Computed values

crystal	symmetry	system	method	remark	result	experimental value
Ba$_{2}$PbNb$_{2}$O$_{8}$	R-3m	-	LDA	doubtful: it includes the strain energy of another functional's geometry	formation energy -2.82 eV atom⁻¹	-
Ag$_{2}$Cu$_{7}$(11-20)	P-31m	9.1 Å thick	HSE	-	D(E) averaged from about 0.2 eV below to about 0.2 eV above E$_{F}$ 0.240 states/eV per atom	-
GaAl$_{4}$PAs$_{4}$(100)	Imm2	8.0 Å thick	HSE	-	surface energy per unit area 0.81 J m⁻²	-
SC16 GaAs	-	-	MS2	doubtful: it includes the strain energy of another functional's geometry	formation energy -0.21 eV atom⁻¹	GaAs (F-43m): formation enthalpy -71 kJ/mol (298 K)
Y$_{2}$PdAu$_{3}$Al$_{4}$	P-4m2	Pt replacing Pd, 1/4 substitution	r²SCAN	-	D(E) averaged from about 0.4 eV below to about 0.4 eV above E$_{F}$ 0.437 states/eV per atom	-
Ni$_{3}$Al$_{2}$	Fdd2	Co replacing Ni (site 1 of 2), 1/18 substitution	SevenNet-0 (machine-learned potential)	-	energy of substitution 0.28 eV	-
Ba$_{2}$ZnUO$_{6}$	Fm-3m	neutral Zn on the Ba site, vs. pure elements, 30 atoms/cell	HSE	doubtful: it includes the strain energy of another functional's geometry	defect formation enthalpy ΔH$_{f}$ 4.62 eV	-
CaMg$_{8}$Cu$_{4}$	C2/m	-	TM	-	D(E) averaged from about 0.4 eV below to about 0.4 eV above E$_{F}$ 0.442 states/eV per atom	-
ordered AlAs$_{0.5}$Sb$_{0.5}$	P3m1	neutral As-site vacancy (site 1 of 2), 32-atom simulation cell	r2SCAN+D3(BJ)-ATM	doubtful: the moment doesn't fit the electron count, so bands are partly filled on this k-mesh	net μ$_{spin}$ per cell 0.778 μB; largest atomic spin magnetic moment 0.081 μB	-
CaIrSn(100)	P4/nmm	4.4 Å thick	GGA-PBEsol	-	theoretical VBM–CBM gap 0.00 eV	-
YAuSi(10-10)	P-62m	18.0 Å thick	LDA	-	D(E) averaged from about 0.2 eV below to about 0.2 eV above E$_{F}$ 0.283 states/eV per atom	-
SrBiSe2F	-	Ge substituting for Bi in a sheet, 1 in 4	r²SCAN	-	theoretical ε(lowest unoccupied) − ε(highest occupied) 0.000 eV	-
Ta4Cr2C3	P3m1	W substituting for Ta (site 4 of 4), 1 in 16	GAM	-	D(E) averaged from about 0.4 eV below to about 0.4 eV above E$_{F}$ 0.455 states/eV per atom	-
Na5CuO2S	P4/mmm	Mn substituting for Cu, 1 in 4	HSE	-	theoretical width of the largest electronic gap close to E$_{F}$ 1.814 eV; theoretical ε(lowest unoccupied) − ε(highest occupied) 1.814 eV; net μ$_{spin}$ per cell 4 μB; largest atomic spin magnetic moment 3.966 μB	-
SrMgPd$_{5}$P$_{2}$	P4/mmm	-	r²SCAN	-	D(E) averaged from about 0.4 eV below to about 0.4 eV above E$_{F}$ 0.312 states/eV per atom	-
MgPd$_{6}$Ga$_{8}$(0001)	R-3	10.3 Å thick	rev-vdW-DF2	doubtful: it includes the strain energy of another functional's geometry	surface energy per unit area 1.22 J m⁻²	-
CaAu2In	P63/mmc	(10-10) surface, 8.1 Å film	HSE	doubtful	D(E) averaged from about 0.2 eV below to about 0.2 eV above E$_{F}$ 0.448 states/eV per atom	-
W$_{2}$CoPt$_{5}$	Amm2	-	MACE-MPA-0 (machine-learned potential)	-	cell volume per atom 14.9 Å3/atom	-
IrNi$_{4}$Zn$_{5}$	P4/mmm	-	PET-OMat-S (machine-learned potential)	-	lowest zone-center optical phonon frequency (negative if imaginary) 67.37 1/cm	-
SiO$_{2}$	I-42d	Ga replacing Si, 1/16 substitution	GGA-PBEsol	-	net μ$_{spin}$ per cell 1 μB; largest atomic spin magnetic moment 0.115 μB	-
Mg$_{2}$Au$_{2}$Ag$_{3}$(100)	C2/m	13.2 Å thick	MS0	-	D(E) averaged from about 0.2 eV below to about 0.2 eV above E$_{F}$ 0.273 states/eV per atom	-
BeOsSi	I4mm	(110) surface, 10.5 Å film	HSE	doubtful: the k-mesh, or the interpolation on it, may be too coarse	work function Φ 4.48 eV	-
NaAg$_{2}$AlF$_{6}$	R-3	Sr replacing Na, 1/4 substitution	PET-MAD-S 1.6 (machine-learned potential)	-	energy of substitution -1.90 eV	-
Pt2SSe2Te	Pm	neutral Se vacancy (site 1 of 4), 24-atom cell, from the pure elements	HSE06+D3(BJ)	doubtful: it includes the strain energy of another functional's geometry	defect formation enthalpy ΔH$_{f}$ 2.75 eV	-
AuAg$_{4}$Al(100)	Cmmm	7.8 Å thick	GGA-PBEsol	-	surface energy per unit area 1.21 J m⁻²	-
NbV$_{4}$W$_{5}$	P4/mmm	-	SevenNet-0 (machine-learned potential)	-	lowest zone-center optical phonon frequency (negative if imaginary) 32.98 1/cm	-
CaY$_{3}$Zr$_{2}$N$_{6}$(100)	C2/m	21.3 Å thick	HSE	-	theoretical VBM–CBM gap 0.00 eV	-
ordered Mg$_{0.125}$Zn$_{0.875}$O	C2/m	-	r2SCAN-L	-	theoretical width of the largest electronic gap close to E$_{F}$ 1.491 eV; theoretical ε(lowest unoccupied) − ε(highest occupied) 1.491 eV	-
Hf2SeTe3	P-3m1	-	HSE06+D3(BJ)	-	theoretical ε(lowest unoccupied) − ε(highest occupied) 0.065 eV	-
VCrB2	Amm2	Mo substituting for V, 1 in 7	HSE	-	energy of substitution 1.24 eV	-
OsBr4	Cmmm	Fe substituting for Os, 1 in 6	mBEEF	doubtful: it includes the strain energy of another functional's geometry	energy of substitution -1.82 eV	-
Ti$_{5}$TaN$_{6}$	C2/m	-	GGA-PBEsol	without LO-TO splitting	ω$_{max}$(Γ) 615 1/cm	-